formula, symmetry, case, functional, remark, result
amorphous indium-gallium oxide (3:1 In:Ga), -, "O atom (bonded to 3 In and 1 Ga; 3.89 Å from the defect) at an O vacancy holding one H (charge +1; as H on metal; the missing O was bonded to 3 In and 1 Ga; nearest metals In at 2.0 Å, In at 2.1 Å, Ga at 2.1 Å, In at 2.7 Å and Ga at 3.7 Å)", r2SCAN meta-GGA, "not checked against measurements; a learned potential made the glass; without the cell's charged background, about 0.2 eV higher per unit of positive charge; with the core hole its sign may differ", initial-state oxygen 1s core-electron binding energy minus its mean value in the film without defects 0.98 eV; initial-state O 1s core-level shift (CLS) from the same atom's binding energy in the pristine structure 0.03 eV
orthorhombic Hf0.5Zr0.5O2(100) on amorphous Al2O3, -, "interstitial O (charge 0; 4.1 Å into the amorphous Al2O3 from the interface; nearest its centre are O at 0.0 Å, O at 1.4 Å and Al at 1.8 Å) in a stack", PBEsol on HSE06 geometries, atoms' shifts narrowly missed their lab check; one small model of the interface; the alloy is an ordered stand-in; a lower structure may be missing, "change in O 1s binding energy on introducing the defect (initial-state model, single atom, lower in value of 2 kinds of site 2.7 Å from the defect centre) 0.13 eV; initial-state O 1s core-electron binding energy shift (ΔCEBE) induced by the defect on one atom lying 2.7 Å from its centre, the higher in value of 2 classes at that radius 0.34 eV; defect-induced initial-state Al 2p core-level shift for one atom 2.7 Å from the defect center 0.27 eV; defect-induced initial-state O 1s core-level shift for one atom 2.8 Å from the defect center 0.02 eV; defect-induced initial-state O 1s core-level shift for one atom 2.9 Å from the defect center -0.11 eV; defect-induced initial-state Al 2p core-level shift for one atom 2.9 Å from the defect center -0.04 eV"
reaction ZrCpCl3* + SiH3* → ZrCpCl2* + SiH3Cl* on Si-terminated ZrSi2(021) (axes c < a < b), -, -, r2SCAN+rVV10//rev-vdW-DF2, the same calculation in rev-vdW-DF2 missed its lab check, energy barrier measured from the isolated adsorbed reactants 1.17 eV
atomic I adsorbed on Ni-terminated δ-Ni2Si(100) (axes b < a < c) precovered with 13.4 Si per nm², -, 1.05 nm² cell, RPBE//rev-vdW-DF2, the same calculation in rev-vdW-DF2 missed its lab check on clean surfaces; the surface itself rearranges, ΔE_ads (negative for stable adsorption) -2.37 eV; change in adsorption energy relative to the clean surface (positive = weaker binding) 0.17 eV
wurtzite aluminium nitride, P63mc, "Zn at the Al position, charge 0, spin 1/2, about C3v symmetry, nucleus: Al with 4 N at 1.89 to 1.90 Å, 2.89 Å from the atom with the most spin", r2SCAN on HSE06 geometries, the isotropic part lacks core polarization, a_iso(²⁷Al) 5.45 MHz; b(²⁷Al) = (A∥ − A_iso)/2 0.37 MHz
α-quartz SiO2(10-10) with 7.6 vicinal silanols per nm², -, "etch step (*O)3SiF + HF(g) → (*O)2SiF2 + *OH (HF breaking the Si-O back bond), 1.31 nm² cell", rev-vdW-DF2//r2SCAN+rVV10, r2SCAN+rVV10 missed its lab check on barriers; a lower path may exist, "ΔE‡ relative to the adsorbed reactants 1.74 eV; transition-state energy relative to the separated reactants 1.09 eV; backward activation energy Ea,b 1.43 eV"
CH2CH(CH2)NC(CH3)NC(CH2)CH2(ads) → CH3CNCH(CH2)CH2(ads) + CH2C(CH2)N(ads) on NiAl(100) with Al termination, -, -, RPBE//rev-vdW-DF2, not checked against measurements, "reaction energy E_rxn, non-interacting separate adsorbates -0.83 eV"
"m-ZrO2(-111) carrying 2.3 terminal OH/nm², 2.3 bridging OH/nm² and 2.3 H2O/nm²", -, "reaction O-H* + AlMe2(OiPr) → O-AlMe(OiPr)* + CH4 (first ligand exchange), 1.33 nm² cell", r2SCAN+rVV10, -, "d(H–C) at the TS (bond formed) 1.50 Å; d(Al–O) at the TS (bond formed) 1.90 Å; transition-state interatomic distance of the O–H bond broken in the reaction 1.14 Å; transition-state interatomic distance of the Al–C bond broken in the reaction 2.19 Å; νi(TS), lower bound 774 cm⁻¹"
O vacancy near the amorphous ZrO2/amorphous Al2O3 interface, -, "3.2 Å into the amorphous ZrO2 from interface 1, at a site bonded to 3 Zr", r2SCAN meta-GGA, one site in one model; a metastable level in HSE06; the glass itself may hold the carrier; the same calculation in HSE06 missed its lab check, "ε(+1/0) − E_VBM, a-ZrO2 3.66 eV"
reaction I2* → 2 I* on Al-terminated D023-ZrAl3(110), -, -, harmonic transition-state theory on optB88-vdW//rev-vdW-DF2, the same calculation in rev-vdW-DF2 missed its lab check on barriers; no saddle was found on the path, "200 °C forward rate constant, log10(k/s⁻¹) 13.0; 300 °C forward rate constant, log10(k/s⁻¹) 13.1; 400 °C forward rate constant, log10(k/s⁻¹) 13.1; log10 of the reverse rate constant in s⁻¹ at 300 °C, per site at unit coverages -8.1; log10 of the fraction of gas-phase collisions with the surface that lead to reaction at 300 °C 0.0"
bare Ag(111) substrate, -, "ordered monolayer of the phosphonic acid C11H25O4P (R-PO(OH)2 → RPO3H* + ½ H2, R = 11-hydroxyundecyl), 4.63 molecules per nm², 1 per cell", BEEF-vdW on rev-vdW-DF2 geometries, this kind of calculation missed its lab check; such changes were mostly too negative, ΔΦ -0.07 eV
hafnium zirconate (HfZrO4), Pc, "Al–Ti defect pair (Al(Hf)–Ti(Hf)), polar orthorhombic phase, Hf and Zr in alternate (001) planes, charge -2, spin 1/2, about C1 symmetry, nucleus: Zr with 7 O at 2.05 to 2.24 Å, 3.39 Å from the atom with the most spin", HSE06 hybrid DFT, hardly checked against measurements for such a metal; the isotropic part lacks core polarization, anisotropic component (A∥ − A_iso)/2 of the ⁹¹Zr hyperfine tensor 0.33 MHz